Computed values

| Formula | Symmetry | System | Theory | Remark | Surface energy γ [J m⁻²] |
|---|---|---|---|---|---|
| VMoN2 | P-6m2 | (10-12) surface | r2SCAN meta-GGA | - | 2.4 |
| orthorhombic CaTa<sub>3</sub>ON<sub>5</sub> | Ama2 | (100) slab | r2SCAN meta-GGA | may be polar | 1.4 |
| monoclinic YZr<sub>5</sub>N<sub>4</sub> | C2/m | (201) slab | r2SCAN meta-GGA | - | 2.0 |
| chalcopyrite BeGeP<sub>2</sub> | - | (101) slab | r2SCAN meta-GGA | - | 1.2 |
| OF2 | Aea2 | (031) surface | r2SCAN+rVV10 | - | 0.1 |
| cubic Y<sub>6</sub>Al<sub>2</sub>C | Fm-3m | (111) slab | r2SCAN meta-GGA | - | 1.1 |
| monoclinic Nb<sub>3</sub>O<sub>7</sub>F | Cm | (001) slab | r2SCAN meta-GGA | may be polar | 0.8 |
| cubic ScHfCu<sub>2</sub> | Fm-3m | (111) slab | r2SCAN meta-GGA | - | 1.7 |
| tetragonal BaSr<sub>2</sub>BiF<sub>4</sub> | P4mm | (201) slab | r2SCAN meta-GGA | - | 0.6 |
| Re3Ni | P63/mmc | (10-10) surface, no spin | r2SCAN meta-GGA | - | 3.0 |
| monoclinic CsRbHf<sub>6</sub>O<sub>13</sub> | Cm | (100) slab | r2SCAN meta-GGA | - | 0.8 |
| rhombohedral Ga<sub>4</sub>BiSb<sub>3</sub> | R3m | (11-23) slab | r2SCAN meta-GGA | - | 0.6 |
| orthorhombic Tl<sub>2</sub>Ta<sub>3</sub>NbO<sub>11</sub> | C222<sub>1</sub> | (110) slab | r2SCAN meta-GGA | - | 0.8 |
| orthorhombic Ag<sub>2</sub>PdPtS<sub>4</sub> | Pbam | (110) slab | r2SCAN meta-GGA | may be polar | 0.6 |
| trigonal LiCoPd<sub>2</sub>Be<sub>14</sub> | P3m1 | (0001) slab, spin polarization neglected | r2SCAN meta-GGA | - | 2.1 |
| orthorhombic TiSi<sub>39</sub>C<sub>40</sub> | Pmm2 | (011) slab | r2SCAN meta-GGA | may be polar | 4.0 |
| HfO | P-62m | (11-22) surface | r2SCAN meta-GGA | - | 1.8 |
| orthorhombic Cd<sub>3</sub>SiAs<sub>6</sub> | Pnn2 | (101) slab | r2SCAN+rVV10 | may be polar | 0.6 |
| TlSiTe3 | R-3 | (10-17) surface | r2SCAN meta-GGA | - | 0.1 |
| monoclinic BaCdTe<sub>2</sub> | P2<sub>1</sub>/c | (111) slab | r2SCAN meta-GGA | perhaps lowered by a distortion | 0.3 |
| Cs3TaSb8 | C2 | (10-1) surface | r2SCAN+rVV10 | - | 0.2 |
| tetragonal Be<sub>3</sub>V<sub>2</sub>O<sub>8</sub> | P-4 | (110) slab | r2SCAN meta-GGA | - | 0.4 |
| rhombohedral ScBr<sub>3</sub> | R-3c | (01-15) slab | r2SCAN+rVV10 | - | 0.4 |
| hexagonal WSbI | P6<sub>3</sub>mc | (10-11) slab | r2SCAN+rVV10 | may be polar | 0.3 |
| hexagonal Ti<sub>4</sub>GeN<sub>3</sub> | P6<sub>3</sub>/mmc | (10-10) slab | r2SCAN+rVV10 | - | 2.1 |
| monoclinic Pd<sub>3</sub>Si<sub>2</sub> | P2<sub>1</sub>/m | (11-1) slab | r2SCAN meta-GGA | - | 1.2 |
| monoclinic WMoO<sub>6</sub> | P2<sub>1</sub>/c | (001) slab | r2SCAN+U | - | 0.3 |
| orthorhombic Ta<sub>6</sub>WMo<sub>5</sub>N<sub>8</sub> | Pmm2 | (001) slab | r2SCAN meta-GGA | - | 1.4 |
| tetragonal HfZrCo<sub>2</sub>Sb<sub>2</sub> | P-4m2 | (101) slab, spin polarization neglected | r2SCAN meta-GGA | may be polar | 1.9 |
| tetragonal Sr<sub>3</sub>Pd<sub>2</sub>Cu<sub>4</sub>As<sub>6</sub> | I-4m2 | (107) slab | r2SCAN meta-GGA | - | 0.6 |
| tetragonal CdBeTe<sub>2</sub> | I-42d | (102) slab | r2SCAN+rVV10 | - | 0.5 |
| monoclinic NiGeO<sub>3</sub> | C2/c | (110) slab | r2SCAN+U | - | 1.0 |